Simulation summary

formula, symmetry, theory, energy of formation [eV per atom]
CdO2, No. 58, LDA, -0.76
Hf3Ba3Si2O13, No. 189, r2SCAN, -3.47
Mo5Ta6Hf, No. 123, PBEsol, -0.13
Mn5Fe2H13, P-1, r2SCAN, -0.06